optPBE-vdW gives TiAl5TaMn2 (space group Cm) a density of states within about 0.2 eV of the Fermi level of 0.695 states/eV per atom.
r2SCAN meta-GGA gives In5N2Sb3 (space group Imm2, orthorhombic) (+1.6% uniaxial strain along [010]) a density of states within about 0.2 eV of the Fermi level of 0.244 states/eV per atom, an energy relative to the unstrained cell of 1.606 meV/atom and a uniaxial stress, positive in tension of 1.486 GPa.
GGA-PBEsol gives ZrS (space group P4/nmm) (+3% biaxial strain in the (110) plane, other dimensions held) a density of states within about 0.2 eV of the Fermi level of 0.706 states/eV per atom, a mean Fermi velocity of 4.724 10⁵ m/s, an energy relative to the unstrained cell of 29.97 meV/atom and a mean in-plane stress, positive in tension of 8.313 GPa.
DFT-LDA predicts that Ti4FeZn (space group P4/mmm, tetragonal) has a density of states within about 0.2 eV of the Fermi level of 0.693 states/eV per atom.
BEEF-vdW gives Al4NP2Sb (space group Amm2) a density of states within about 0.2 eV of the Fermi level of 0.147 states/eV per atom.
DFT-LDA gives Hf3TiNi6 (space group Amm2) a density of states within about 0.2 eV of the Fermi level of 0.630 states/eV per atom.
DFT-LDA predicts that β-MoGe2 (space group I4/mmm) (+0.8% uniaxial strain along [110]) has a density of states within about 0.2 eV of the Fermi level of 0.247 states/eV per atom and a mean Fermi velocity of 3.824 10⁵ m/s.
HSE06 hybrid DFT gives Ba2Zn2Sn (space group C2/c) a density of states within about 0.2 eV of the Fermi level of 0.527 states/eV per atom.
DFT-LDA gives YCrFeCoC (space group Pmmm, orthorhombic) (-4.5% biaxial strain in the (001) plane) a density of states within about 0.2 eV of the Fermi level of 0.952 states/eV per atom and a largest spin moment on one atom of 0.000 μB.
GGA-PBEsol gives Ti2CuAl (space group P21/m, monoclinic) (-1.2% uniaxial strain along [100]) a density of states within about 0.2 eV of the Fermi level of 0.751 states/eV per atom, an energy relative to the unstrained cell of 0.906 meV/atom and a uniaxial stress, positive in tension of -1.241 GPa.
r2SCAN meta-GGA gives Hf5Bi4 (space group I4/m) (-0.8% biaxial strain in the (001) plane) a density of states within about 0.2 eV of the Fermi level of 1.010 states/eV per atom, an energy relative to the unstrained cell of 1.139 meV/atom and a mean in-plane stress, positive in tension of -0.696 GPa.
DFT-LDA gives Ta2Nb7 (space group C2/m, monoclinic) (at 4 GPa) a density of states within about 0.2 eV of the Fermi level of 1.429 states/eV per atom.
LDA (VWN) predicts that Hf3Pd2Al3 (space group P-62m) (-3% uniaxial strain along [1-100]) has a density of states within about 0.2 eV of the Fermi level of 0.568 states/eV per atom.
r2SCAN meta-GGA predicts that Mg2In3 (space group R-3m, rhombohedral) (-3% biaxial strain in the (11-20) plane) has a density of states within about 0.2 eV of the Fermi level of 0.322 states/eV per atom, an energy relative to the unstrained cell of 9.443 meV/atom and a mean in-plane stress, positive in tension of -1.841 GPa.
HSE06 hybrid DFT gives Fe2ZnSn4 (space group R-3m) (remark: not the ground state) a density of states within about 0.2 eV of the Fermi level of 0.368 states/eV per atom, a spin polarisation near the Fermi level of -12.17 % and a largest spin moment on one atom of 2.721 μB.
HSE06 hybrid DFT predicts that PdSi2 (space group I4/mmm, tetragonal) has a density of states within about 0.2 eV of the Fermi level of 0.332 states/eV per atom and a mean Fermi velocity of 9.417 10⁵ m/s.
rVV10 predicts that CrGa2S4 (space group P-3m1, trigonal) has a density of states within about 0.2 eV of the Fermi level of 0.572 states/eV per atom, a spin polarisation near the Fermi level of 48.99 %, an elastic constant C11 of 61.66 GPa, an elastic constant C12 of 43.88 GPa, an elastic constant C13 of 17.07 GPa and an elastic constant C33 of 61.51 GPa.
GGA-PBEsol predicts that Mg2ZrTiIr2Zn2 (space group P-4m2) has a density of states within about 0.2 eV of the Fermi level of 0.710 states/eV per atom, a shear modulus (Hill average) of 50.42 GPa, a Young's modulus (Hill average) of 135.3 GPa, an elastic constant C11 of 227.6 GPa, an elastic constant C12 of 71.91 GPa and an elastic constant C13 of 125.9 GPa.
r2SCAN meta-GGA gives AgCuBi (space group I4/mmm, tetragonal) (+1.2% uniaxial strain along [100]) a density of states within about 0.2 eV of the Fermi level of 0.421 states/eV per atom, an energy relative to the unstrained cell of 0.648 meV/atom and a uniaxial stress, positive in tension of 0.843 GPa.
r2SCAN meta-GGA gives Ru4CoAu4 (space group I4/mmm) a density of states within about 0.2 eV of the Fermi level of 0.783 states/eV per atom, a spin polarisation near the Fermi level of -17.66 % and a largest spin moment on one atom of 2.210 μB.
HISS predicts that HfTe (space group P4/nmm, tetragonal) (+2.4% biaxial strain in the (001) plane) has a density of states within about 0.2 eV of the Fermi level of 0.517 states/eV per atom and a mean Fermi velocity of 3.074 10⁵ m/s.
GGA-PBEsol predicts that La3Li2Sn2 (space group Immm, orthorhombic) (+2.4% biaxial strain in the (001) plane) has a density of states within about 0.2 eV of the Fermi level of 0.994 states/eV per atom, an energy relative to the unstrained cell of 6.248 meV/atom and a mean in-plane stress, positive in tension of 1.587 GPa.
r²SCAN-L gives AmO2 (space group P42/mnm, tetragonal) (remark: doubtful) a density of states within about 0.2 eV of the Fermi level of 0.568 states/eV per atom and a spin polarisation near the Fermi level of 100 %.
r2SCAN meta-GGA predicts that DyAgCu3Au (space group R3m, rhombohedral) (remark: doubtful) has a density of states within about 0.2 eV of the Fermi level of 0.779 states/eV per atom.
rSCAN gives TiInBr6 (space group R-3, rhombohedral) a density of states within about 0.2 eV of the Fermi level of 0.342 states/eV per atom.
r2SCAN meta-GGA gives ZrV2N (space group P4/nmm, tetragonal) a density of states within about 0.2 eV of the Fermi level of 0.797 states/eV per atom, an elastic constant C11 of 357.5 GPa, an elastic constant C12 of 181.3 GPa, an elastic constant C13 of 127.5 GPa, an elastic constant C33 of 363.9 GPa and an elastic constant C44 of -3.31 GPa.
TM predicts that SrCo2SiGe (space group I4mm, tetragonal) (on the lattice of SrRh2SiGe) has a density of states within about 0.2 eV of the Fermi level of 0.607 states/eV per atom, a spin polarisation near the Fermi level of 25.45 % and a largest spin moment on one atom of 0.446 μB.
GGA-PBEsol gives Ba2CoWO6 (space group Fm-3m, cubic) a density of states within about 0.2 eV of the Fermi level of 0.465 states/eV per atom, a spin polarisation near the Fermi level of -99.92 %, a shear modulus (Hill average) of 63.35 GPa, a Young's modulus (Hill average) of 166.5 GPa, an elastic constant C11 of 203.0 GPa and an elastic constant C12 of 122.2 GPa.
MS-B86bl gives BaPd2Sb2 (space group I4/mmm, tetragonal) (+1.2% uniaxial strain along [100]) a density of states within about 0.2 eV of the Fermi level of 0.410 states/eV per atom, an energy relative to the unstrained cell of 1.081 meV/atom and a uniaxial stress, positive in tension of 1.191 GPa.
DFT-LDA gives Mn3HgS4 (space group Pmm2, orthorhombic) (remark: not the ground state) a density of states within about 0.2 eV of the Fermi level of 0.236 states/eV per atom, a spin polarisation near the Fermi level of -58.08 % and a largest spin moment on one atom of 4.234 μB.
r2SCAN meta-GGA gives LuHgPb (space group P63/mmc, hexagonal) a density of states within about 0.2 eV of the Fermi level of 0.299 states/eV per atom.
PBEsol+SOC gives BaLaFe2O6 (space group P4/mmm, tetragonal) a density of states within about 0.2 eV of the Fermi level of 0.359 states/eV per atom, a largest spin moment on one atom of 2.873 μB and a largest orbital moment on one atom, in size of 0.049 μB.